Computed values

the Cr-Cu-Ga compound Cr2Cu5Ga3 (space group Pmmm, orthorhombic) was studied in r²SCAN, where its density equals 8.03 g/cm^3, its energy relative to competing phases equals 95 meV/atom, its cohesive energy per atom equals 3.51 eV/atom and its D(EF) equals 0.33 per eV per atom. Within r²SCAN, the W-Zn compound W4Zn3 (space group C2/m, monoclinic) is found to have a density of 14.37 g/cm^3, an energy relative to competing phases of 33 meV/atom, a cohesive energy per atom of 5.15 eV/atom and a D(EF) of 0.32 per eV per atom. SrMgFe2 (space group Cmcm) was studied in r²SCAN, where its density equals 3.80 g/cm^3, its energy relative to competing phases equals 229 meV/atom, its cohesive energy per atom equals 3.02 eV/atom and its D(EF) equals 0.70 per eV per atom. Within r²SCAN, the Ta-Ni-Ga compound TaNiGa (space group Cmcm, orthorhombic) (spin-paired calculation) is found to have a density of 12.46 g/cm^3, a cohesive energy per atom of 5.53 eV/atom and a D(EF) of 0.754 per eV per atom. Sr3YSb3 (strontium yttrium antimonide) (space group R3c, rhombohedral) (spin-paired calculation) was studied in r²SCAN, where its density equals 5.06 g/cm^3 and its cohesive energy per atom equals 3.77 eV/atom. Within r²SCAN+rVV10, La2Pd2S5 (space group C2/m) is found to have a density of 5.39 g/cm^3, an energy relative to competing phases of 77 meV/atom and a cohesive energy per atom of 5.18 eV/atom. La2IrGe2 (lanthanum iridium germanide) (space group I4_1/amd, tetragonal) was studied in r²SCAN, where its density equals 8.34 g/cm^3, its cohesive energy per atom equals 5.46 eV/atom and its D(EF) equals 0.838 per eV per atom. K3BI6 (space group C2/m, monoclinic) was studied in r²SCAN, where its density equals 3.15 g/cm^3 and its cohesive energy per atom equals 2.66 eV/atom. Within r²SCAN+rVV10, Ag3PtSbTe4 (space group Pbca, orthorhombic) is found to have a density of 8.47 g/cm^3, an energy relative to competing phases of 74 meV/atom, a cohesive energy per atom of 3.30 eV/atom and a D(EF) of 0.37 per eV per atom. Within r²SCAN+rVV10, Mn2Te2Se (space group P-1, triclinic) is found to have a density of 6.18 g/cm^3, an energy relative to competing phases of 50 meV/atom, a cohesive energy per atom of 3.50 eV/atom and a D(EF) of 0.30 per eV per atom. Nb2Cr4C3 (niobium chromium carbide) (space group P4/mmm, tetragonal) was studied in r²SCAN, where its density equals 6.61 g/cm^3, its energy relative to competing phases equals 75 meV/atom, its cohesive energy per atom equals 5.73 eV/atom and its D(EF) equals 0.31 per eV per atom. Within r²SCAN, Cs2EuO2 (cesium europium oxide) (space group P-3m1, trigonal) is found to have a density of 5.07 g/cm^3, an energy relative to competing phases of 28 meV/atom, a cohesive energy per atom of 3.80 eV/atom and a D(EF) of 0.93 per eV per atom. Ga2SiO5 (space group P2_1/c, monoclinic) was studied in r²SCAN, where its density equals 4.91 g/cm^3, its energy relative to competing phases equals 70 meV/atom and its cohesive energy per atom equals 5.44 eV/atom. AgCuPdO2 (space group C2/m) was studied in r²SCAN, where its density equals 7.99 g/cm^3, its energy relative to competing phases equals 61 meV/atom, its cohesive energy per atom equals 3.82 eV/atom and its D(EF) equals 0.17 per eV per atom. ZrSe4 (space group P4/mcc) was studied in r²SCAN+rVV10, where its density equals 5.51 g/cm^3, its energy relative to competing phases equals 81 meV/atom, its cohesive energy per atom equals 4.27 eV/atom and its D(EF) equals 0.12 per eV per atom. Within optB86b-vdW, the Cu-Bi compound Cu8Bi (space group P-31m, trigonal) (spin-paired calculation) is found to have a density of 9.78 g/cm^3 and a D(EF) of 0.309 per eV per atom. Within r²SCAN, Ba2(AsO4)F (space group P2_1/c, monoclinic) is found to have a density of 4.88 g/cm^3, an energy relative to competing phases of 29 meV/atom and a cohesive energy per atom of 5.21 eV/atom. Within r²SCAN+U, Cr5O12 (chromium oxide) (space group Pbcn, orthorhombic) is found to have a density of 3.12 g/cm^3 and an energy relative to competing phases of -7 meV/atom. HfMn2C2 (hafnium manganese carbide) (space group R-3m, rhombohedral) was studied in r²SCAN, where its density equals 9.19 g/cm^3, its energy relative to competing phases equals 158 meV/atom, its cohesive energy per atom equals 5.93 eV/atom and its D(EF) equals 0.28 per eV per atom. Within r²SCAN, YSiBO5 (space group C2/c, monoclinic) is found to have a density of 4.78 g/cm^3, an energy relative to competing phases of 116 meV/atom and a cohesive energy per atom of 6.78 eV/atom. Sc4B (scandium boride) (space group R-3m, rhombohedral) was studied in r²SCAN, where its density equals 3.13 g/cm^3, its energy relative to competing phases equals 15 meV/atom, its cohesive energy per atom equals 4.72 eV/atom and its D(EF) equals 0.61 per eV per atom. Within r²SCAN+rVV10, KNaPdTe2 (space group Cmc21) is found to have a density of 4.75 g/cm^3 and a cohesive energy per atom of 3.15 eV/atom. Sr4CoFeN4 (strontium cobalt iron nitride) (space group P4/mmm, tetragonal) was studied in r²SCAN, where its density equals 4.68 g/cm^3, its energy relative to competing phases equals 88 meV/atom, its cohesive energy per atom equals 4.23 eV/atom and its D(EF) equals 0.31 per eV per atom. Within r²SCAN+U, V4SiCO8 (space group P-1, triclinic) is found to have a density of 3.82 g/cm^3.